At the transition-state theory on RPBE//r2SCAN+rVV10 level, the etch step Cl2(g) → Cl (on 1 O) + Cl (on 1 Ti) (Cl2 breaking its Cl-Cl bond) on clean anatase TiO2(101) (A = 1.16 nm² per surface cell) (remark: not checked against measurements) shows a log10 of the gas-surface reaction rate per open site in s⁻¹ at 1 Torr and 25 °C, gas phase as the initial state of -19.2, a log10 of the gas-surface reaction rate per open site in s⁻¹ at 1 Torr and 250 °C, gas phase as the initial state of -10.0 and a log10 of the gas-surface reaction rate per open site in s⁻¹ at 1 Torr and 600 °C, gas phase as the initial state of -4.9.
According to RPBE ΔSCF on r2SCAN+rVV10 geometries, a surface Cu atom (bonded to 9 Cu, and to Ge of the adsorbate; level with the adsorbate-free surface's top heavy atom; one of 2 alike) beside intact adsorbed Ge2H6 on clean Cu(111) surface (surface coverage 1.14 nm⁻²) (remark: its lab check passed, but had no case like this; partly dissociated, with a bond stretched by over 18%; at best metastable, as a reacted form is lower) has a Cu 2p3/2 BE (vs. EF, one-point calibration to experiment) of 932.63 eV and a Cu 2p3/2 binding energy shift relative to the substrate peak of -0.18 eV.
At the harmonic free energies on optB88-vdW//rev-vdW-DF2 level, the atomic Br(ads) layer on ZrSi2(021) (Si-term., c < a < b) (lateral cell area: 0.92 nm²) (remark: not checked against measurements; rough, and ignores reactions; a lower bound, as no denser layer was counted) shows an equilibrium coverage at 200 °C and 10 Pa Br2 of 9.8 per nm², an equilibrium coverage at 300 °C and 10 Pa Br2 of 9.8 per nm² and an equilibrium coverage at 400 °C and 10 Pa Br2 of 9.8 per nm².
According to r2SCAN+rVV10, isolated Rh atom on substrate-free 1H-MoS2 single layer with two side-by-side through-thickness S divacancies (where the atom settles on the sheet) has a QB(Rh) of -0.09 e, a Hirshfeld atomic spin moment, Rh of 0.71 μ_B, a total spin magnetic moment of 1 μ_B, a d_min(Rh–Mo) of 2.47 Å and a d_min(Rh–S) of 2.56 Å.
According to r2SCAN, interstitial oxygen in amorphous gallium zinc oxide (Ga:Zn = 1:5) (charge -1, with O bonded to Zn at 1.94 Å, Zn at 2.02 Å, Zn at 2.07 Å, Zn at 2.11 Å) (remark: a learned potential made the glass) has an AIM charge q(O) of that atom of -1.12 e.
According to ωB97X-D3(BJ), the transition state of the gas-phase protolysis Ni(tmeda)Cl2 + HI → Ni(tmeda)ClI + HCl (triplet path; tmeda: tetramethylethylenediamine) has a H···Cl separation in the nascent bond of 1.59 Å and a Mayer bond order of the forming H-Cl bond of 0.39.
At the HSE06 on r2SCAN+rVV10 geometries level, a single layer of Ga2Se3 adopting an α-In2Se3-type lattice (at +2% biaxial strain, in a form with sixfold metals and the middle anion centred (AbCaB), on the polar form's lattice) (remark: not checked against measurements) shows an energy relative to the polar phase of 611.65 meV per 5-atom cell.
According to r2SCAN, cubic titanium mononitride (Fm-3m) (under (110)[1-10] shear, all other stress components relaxed) has an ε⊥ (normal to the slip plane) at shear strain γ = 1.4% of 0.0 %, an ε⊥ (normal to the slip plane) at shear strain γ = 3.5% of 0.2 %, an ε⊥ (normal to the slip plane) at shear strain γ = 7% of 0.6 % and an ε⊥ (normal to the slip plane) at shear strain γ = 10.5% of 1.5 %.
According to LDA, ZrO2:La,Ge (P21/c monoclinic), La on 12.5% and Ge on 6.25% of cation sites, compensating vacancies on 3.12% of O sites (σ = 0, single SQS configuration, Zr26La4Ge2O62) (remark: not checked against measurements) has a shortest lattice parameter of the pseudocubic cell of 5.159 Å, an intermediate axis length of the pseudocubic unit cell of 5.213 Å and a long-axis lattice parameter of the pseudocubic cell of 5.240 Å.
According to r2SCAN ΔSCF on HSE06 geometries, an O atom (bonded to 2 Ge at 1.76 Å with an angle of 137°; 0.4 Å into the Ge from the interface) in a stack of (001)Ge/SiO2 structure (remark: atoms' shifts narrowly missed their lab check; one small model of the interface; includes this model's interface dipole) has an O 1s core-electron binding energy shift (ΔCEBE), with the a-SiO2 interior average set to zero of -2.03 eV.
According to ωB97X-D3(BJ), gaseous AsI⁻ (doublet, anion of: arsenic monoiodide) has a zero-point energy EZP of 0.014 eV and an ω_harm of 221 cm^-1.
At the scalar-relativistic r2SCAN level, the He–La pair (neutral atoms, isolated) (lowest electronic state identified) shows a HOMO level at 2.4 Å separation of -2.85 eV, a HOMO level at 2.6 Å separation of -2.87 eV, a HOMO level at 2.8 Å separation of -2.89 eV, a HOMO level at 3 Å separation of -2.90 eV and a HOMO level at 3.25 Å separation of -2.91 eV.